Simulation summary

We ran transition-state theory on r²SCAN+rVV10 on tetrakis(dimethylamido)hafnium adsorbed on a full inhibitor layer of trimethoxy(propyl)silane (bound by Si(nPr)(OMe)3 + H* → SiC5H13O2* + CH4O; 2.8 per nm²) on amorphous SiO2 with 4.1 OH per nm² (1.45 nm² cell) (remark: not checked against measurements; one patch of a glass that a learned potential made; the slab has a lower form; with estimated vibrations) and found that its lg(k_des/s⁻¹), molecular desorption, T = 150 °C is 12.3. We ran HSE on C on O's site in monoclinic HfO2 in P21/c (charge -1, spin 1/2, on the O site with 4 Hf at a mean 2.20 Å, about C1 symmetry, nucleus: Hf with 6 O at 2.04 to 2.27 Å and 1 C at 2.27 Å, 2.27 Å from the atom with the most spin) (remark: this charge is never the stable one; the isotropic part lacks core polarization) and found that its ¹⁷⁷Hf Fermi contact hyperfine interaction is 138 MHz and its dipolar ¹⁷⁷Hf hyperfine coupling constant T (A∥ = a_iso + 2T) is 18.1 MHz. We ran r²SCAN+rVV10 on the reaction Si-Si + H2O → Si-OH + H-Si of one molecule with one Si-Si bond in amorphous Si44O66 cell representing SiOₓ at x = 1.5 (at one 2.42 Å bond picked for a low transition state and for a low product, with the attacked Si bonded to 2 O and 2 Si, and the leaving Si to 2 O and 2 Si at angles of 102°, 111° and 117° to the bond, with the molecule beside it, before it reacts) (remark: the glass is a bond-switching model) and found that its Si–Si distance between the attacked center and the leaving atom is 2.40 angstrom, its d(Si–O) between the attacked atom and the O from the molecule is 2.83 angstrom, its separation between the incoming molecule's O and the transferred H is 0.97 angstrom and its distance between the leaving Si and the transferred H is 3.21 angstrom. We ran PW6B95-D3(BJ)//ωB97X-D3(BJ) on the reactant complex of the gas-phase reaction HfCl4 + B(OH)(OSiH3)2 → Hf(OB(OSiH3)2)Cl3 + HCl (singlet; second reactant: a molecular model of boron's hydroxyl; surface modeled: silica) (remark: not checked against measurements) and found that its relative enthalpy at 298 K (vs. separated reactants) is -61.9 kJ/mol. We ran GGA-PBEsol on a single Cu adatom on Ir-substituted Ta(110) (Ir in 1/4 of the top layer) (remark: not checked against measurements; the added element's arrangement is assumed) and found that its adatom migration barrier for hopping in the most favourable direction is 0.534 eV. We ran GGA-PBEsol on a single Cu adatom on bare TiC(100) (unreacted with the surface) (remark: the same calculation in r2SCAN+rVV10 missed its lab check) and found that its energy gain on adsorption of an isolated atom, E(slab) + E(free atom) − E(adatom/slab) is 2.63 eV. When cyclo[CH2CH2CH2CH2CH2CH] adsorbed on Si-terminated Mo5Si3(110) is calculated with rev-vdW-DF2, the net adsorbate charge (Bader partitioning of the electron density) is -0.57 e, the adsorption-induced work function change at a coverage of one adsorbate per 1.01 nm² is -0.49 eV and the highest harmonic vibrational frequency of the adsorbate is 2968 cm^-1. When the reaction of Co(CH2CHCH2)* with O* forming Co* and CH2CHCH2O* on Co(0001) is calculated with rev-vdW-DF2 (remark: this method missed its lab check; the saddle is only one stage's, and another may be higher; DFT didn't follow the whole path), the activation energy relative to the separately adsorbed reactants is 1.56 eV. We ran harmonic transition-state theory on rev-vdW-DF2 on the reaction CHNH2* → CNH2* + H* on Mo(110) (remark: this method missed its lab check on barriers) and found that its base-10 logarithm of the forward reaction rate constant in s⁻¹ at 200 °C is 10.4, its base-10 logarithm of the forward reaction rate constant in s⁻¹ at 300 °C is 10.9, its base-10 logarithm of the forward reaction rate constant in s⁻¹ at 400 °C is 11.3 and its log₁₀(k_−1/s⁻¹), reverse step, per site with θ = 1 for each reacting adsorbate, T = 300 °C is 5.4. When [Cu(C4H5NO4)(H2O)]⁻ in aqueous solution (T-shaped, singlet, ligand bound by 1 amine N and 1 carboxyl O; ligand, in any protonation state: iminodiacetate) is calculated with ωB97M-V/SMD//B3LYP-D4 with 12 explicit outer waters, the total intrinsic atomic orbital (IAO) charge on the outer waters is -0.39 e. We ran r²SCAN on a Ga atom (bonded to 4 O; 3.66 Å from the defect) at an O vacancy holding one H (charge -1; as H on metal; the missing O was bonded to 3 Ga; nearest metals Ga at 1.8 Å, Ga at 1.9 Å, Ga at 2.2 Å, Ga at 3.3 Å and Ga at 3.9 Å) in amorphous ternary oxide containing indium and gallium in a mole ratio of 1 to 5 (remark: not checked against measurements; a learned potential made the glass; metals trap two of the electrons, and in HSE06 such forms are almost never as stable as charge +1; without the cell's charged background, about 0.2 eV higher per unit of positive charge; with the core hole its sign may differ) and found that its initial-state Ga 1s core-level binding energy shift relative to the Ga average in the defect-free film is -0.37 eV and its Ga 1s binding energy shift in the initial-state approximation, relative to the same atom without the defect is -0.04 eV. We ran DD-RSH-CAM on Re_Zn in wurtzite zinc monoxide in P6_3mc and found that its E_ZPL (hole capture, initial charge +2) is 2.87 eV, its lattice reorganization energy λ (h⁺ capture, initial q = +2) is 0.86 eV, its mean phonon energy E_ph for capture of a hole by the +2 charge state is 73 meV, its lower limit of the Huang-Rhys parameter for hole capture at q = +2 is 11.7, its classical barrier ΔE_b for non-radiative hole capture in the +2 charge state is 1.19 eV and its emission peak energy for radiative hole capture in charge state +2 is 2.02 eV. We ran r²SCAN+rVV10 on CoCp(CO)2 adsorbed on TiN(111), with a full layer of NH in the places of the next N (non-dissociative adsorption, θ = 1.08 nm⁻²) (remark: an idealized termination) and found that its surface preparation energy (distortion to the adsorption geometry) is 0.04 eV, its E(adsorbate in adsorbed geometry) − E(relaxed free adsorbate) is 0.00 eV, its interaction energy (E_int) of the distorted fragments, adsorbate and surface is -0.66 eV and its non-local van der Waals contribution to the adsorption energy is -0.45 eV. When Ni(CO)3 + SiH2Cl2 → NiH(SiHCl2)(CO)3 (gas phase, oxidative addition) is calculated with collision-limit rate theory on CCSD(T)//ωB97X-D3(BJ) (remark: the same calculation in ωB97M-V missed its lab check on rates; no saddle was found, and the real rate may be far lower; may be far slower at low pressure; the bond is only partly broken in the product), the log10 of an upper limit on the rate constant (cm³ molecule⁻¹ s⁻¹) at 100 °C in the high-pressure limit is -9.6, the log10 of an upper limit on the rate constant (cm³ molecule⁻¹ s⁻¹) at 200 °C in the high-pressure limit is -9.7, the log10 of an upper limit on the rate constant (cm³ molecule⁻¹ s⁻¹) at 300 °C in the high-pressure limit is -10.1 and the log10 of an upper limit on the rate constant (cm³ molecule⁻¹ s⁻¹) at 400 °C in the high-pressure limit is -10.6. We ran r²SCAN+rVV10 on the reaction N-BCl2* + N2H4 → N-BCl(NHNH2)* + HCl (co-reactant's ligand exchange; following N-H* + BCl3 → N-BCl2* + HCl; the grafted B is bonded to one NH of the surface) on β-Si3N4(0001) surface with 6.0 NH2/nm² and 6.0 NH/nm² (in-plane supercell area 1.50 nm²) (remark: not checked against measurements) and found that its energy of adsorption before reaction, with negative values for bound states is -1.17 eV, its ΔE_rxn from the separated reactants to the separated products is -0.30 eV, its energy of reaction from isolated reactants to adsorbed products, before any product desorbs is -0.71 eV and its energy cost of desorbing the gaseous product from the surface is 0.41 eV. When an In atom (neighbours O at 2.09, 2.14, 2.16, 2.22 and 2.24 Å; nearest metal In at 3.30 Å; 4.43 Å from the defect) at an O vacancy (charge +1; the missing O was bonded to 1 In, 1 Ga and 1 Zn; nearest metals Zn at 1.7 Å, Ga at 1.9 Å, In at 2.7 Å, Zn at 3.3 Å and Zn at 3.3 Å) in amorphous In-Ga-Zn-O (In:Ga:Zn = 5:1:6) is calculated with r²SCAN (remark: a learned potential made the glass; it may ionize in a larger cell; this form is never the stable one in HSE06), the l = 0 component of the spin population in the atom's PAW augmentation sphere is 0.003 electrons, the p-electron spin moment of the atom within its PAW sphere is 0.001 electrons and the d contribution to the atomic spin moment inside the PAW sphere is 0.001 electrons. We ran LAK on r²SCAN geometries on an O atom (bonded to 3 In and 1 Zn; 3.99 Å from the defect) at an O vacancy holding two H (charge +2; as one H on metal and a hydroxyl; the missing O was bonded to 3 In and 1 Zn; nearest metals In at 1.9 Å, In at 2.3 Å, Zn at 2.6 Å, In at 2.8 Å and In at 3.4 Å) in amorphous In-Ga-Zn-O (In:Ga:Zn = 10:1:1) (remark: such values missed their lab check; a learned potential made the glass) and found that its oxygen-17 quadrupolar coupling C_Q is -1.12 MHz. We ran rev-vdW-DF2 on CH4* on Al-terminated RuAl(100) and found that its C-H bond length of the adsorbed species is 1.10 angstrom. When an extra Rh atom in amorphous Si3N4 (charge 0, mean over cells' lowest sites) is calculated with r²SCAN (remark: not checked against measurements; a learned potential made the glass; the guest binds to a flaw of the glass in some cells), the heat of solution relative to bulk Rh is 1.57 eV and the solution energy referenced to the isolated Rh atom is -3.83 eV. We ran r²SCAN with HSE06 band edges on Zn on Ga's site in CuAu-ordered GaAlAs2 in P-4m2 (an ordered alloy, with the pure elements as reservoirs) (remark: not checked against measurements) and found that its formation energy (E_F = E_g/2) is 0.34 eV and its energetically most favorable charge state, Fermi level halfway between VBM and CBM is -1 e. We ran rev-vdW-DF2 on SiH2(NEt2)2 adsorbed on bare cubic TaN(100), distorted (coverage 0.65 per nm², intact) (remark: the same calculation in r2SCAN+rVV10 missed its lab check; the thin slab distorts; the surface is metastable, as it has a lower form) and found that its adsorption energy (negative if bound) is -2.59 eV. When an extra K atom in amorphous TiO2 (charge +1, Fermi level at mid-gap, mean over cells' lowest sites) is calculated with r²SCAN+rVV10 on r²SCAN geometries (remark: not checked against measurements; a learned potential made the glass), the heat of solution relative to bulk K is -3.60 eV and the solution energy referenced to the isolated K atom is -4.52 eV. We ran r²SCAN on an O atom (bonded to 2 In, 1 Ga and 1 Zn at 1.85 to 2.47 Å) in amorphous InGaZnO4 (cooled at 270 K/ps) (defect-free, quenched sample 3) (remark: such values missed their lab check; a learned potential made the glass; the sign means little, as η is near 1) and found that its oxygen-17 quadrupolar coupling C_Q is -3.51 MHz and its quadrupole asymmetry parameter η is 0.95. We ran HSE on the Zn_Si–C_Si complex in c-elemental silicon (charge -1, spin 1/2, about Cs symmetry, nucleus: Si with 3 Si at 2.34 to 2.36 Å and 1 Zn at 2.42 Å, 3.78 Å from the atom with the most spin) and found that its Voronoi atomic spin population ρ is 0.006 electrons, its local s-channel spin population (PAW-sphere projection) is -0.001 electrons and its integrated d spin density inside the atomic PAW sphere is 0.002 electrons. We ran r²SCAN on Ti substituting for Co at the coincidence interface of Si-terminated CoSi2(111) with Ta-terminated WC-type TaN(0001) (on the most loosely packed Co site, 0.86 nm²/solute, 7:12 matched surface cells, rotated 10.9°, TaN strained by -2.2%/-2.2%) (remark: not checked against measurements; an idealized interface, with no sites tried inside the TaN) and found that its E_seg relative to a substitutional site in bulk CoSi2 (negative if bound) is -0.67 eV. We ran r²SCAN ΔSCF on r²SCAN+rVV10 geometries on a Si atom (bonded to 4 Cl) of intact adsorbed SiCl4 on clean Ru(0001) surface (surface coverage 0.99 nm⁻²) (remark: not checked against measurements; at best metastable, as a reacted form is lower) and found that its work-function-corrected Si 2p3/2 binding energy shift vs. Si with 4 bonded Cl neighbours in SiCl4 vapour (Φ of the adsorbate-free surface added) is -1.82 eV, its initial-state Si 2p3/2 binding energy shift (vs. Si bound to 4 Cl in gaseous SiCl4, work function of the adsorbate-free surface added) is 1.36 eV and its core-hole relaxation component of the silicon 2p3/2 binding energy shift relative to Si bonded to 4 Cl in an isolated SiCl4 molecule, vacuum-aligned by adding the work function of the adsorbate-free slab is -3.18 eV. When LaRu2Al2B in P4/mmm (r2SCAN structure) is calculated with HSE, the average Fermi velocity is 5.56 ×10⁵ m/s. We ran r²SCAN + Boltzmann transport with a constant mean free path on cubic BaPtSi in P2_13 (r²SCAN geometry) (remark: not checked against measurements) and found that its orbital contribution to the transverse MR ratio (3-axis avg., B·λ = 100 T·nm) is 0.87 %, its orbital contribution to the transverse MR ratio (3-axis avg., B·λ = 1000 T·nm) is 46 %, its longitudinal orbital MR (three-axis average, field × mean free path = 100 T nm) is 0.42 % and its longitudinal orbital MR (three-axis average, field × mean free path = 1000 T nm) is 15 %. We ran r²SCAN ΔSCF on r²SCAN+rVV10 geometries on a surface Ir atom (bonded to 9 Ir, and to C of the adsorbate; 1.2 Å below the adsorbate-free surface's top heavy atom) beside reacted ZnMe2 (split into CH3Zn (on Ir) and CH3 (on Ir)) on O-covered Ir(111) (0.25 ML, fcc sites, 2×2) (surface coverage 0.98 nm⁻²) (remark: its lab check passed, but had no case like this; other products may be lower) and found that its E_B(Ir 4f7/2) (E_F = 0, calibrated to one experimental line) is 60.35 eV, its Ir 4f7/2 binding energy shift relative to the substrate peak is -0.46 eV, its Ir 4f7/2 initial-state shift vs. the substrate line is -0.57 eV and its ΔBE_final(Ir 4f7/2) vs. substrate peak is 0.11 eV. When the originally bare (0001) face of alpha-Al2O3 after uptake of 0.7 HCl molecules per square nanometer (1.37 nm² slab cell) is calculated with r²SCAN+rVV10, the Bader charge state (average net charge) of newly added H attached to 1 O is 0.62 e and the r(H-O), average bond length for added H atoms bonded to 1 O is 0.970 angstrom. When an O atom (bonded to 1 Ga and 2 Zn; 3.15 Å from the defect) at an O vacancy (charge +2; the missing O was bonded to 2 Ga and 2 Zn; nearest metals Zn at 2.4 Å, Ga at 2.4 Å, Zn at 2.5 Å, Ga at 3.0 Å and Zn at 3.1 Å) in amorphous In-Ga-Zn-O (In:Ga:Zn = 1:3:6) is calculated with r²SCAN (remark: not checked against measurements; a learned potential made the glass; without the cell's charged background, about 0.2 eV higher per unit of positive charge; with the core hole its sign may differ), the initial-state O 1s core-level binding energy shift relative to the O average in the defect-free film is -0.20 eV and the O 1s binding energy shift in the initial-state approximation, relative to the same atom without the defect is 0.28 eV. When a single gas-phase pair of neutral C and Mo atoms (lowest electronic state found, unrestricted calculation) is calculated with scalar-relativistic r²SCAN, the total spin squared ⟨S²⟩ at an interatomic distance of 0.9 Å is 2.37, the total spin squared ⟨S²⟩ at an interatomic distance of 1 Å is 2.12, the total spin squared ⟨S²⟩ at an interatomic distance of 1.1 Å is 2.07, the total spin squared ⟨S²⟩ at an interatomic distance of 1.2 Å is 2.07, the total spin squared ⟨S²⟩ at an interatomic distance of 1.3 Å is 2.10 and the total spin squared ⟨S²⟩ at an interatomic distance of 1.4 Å is 2.15.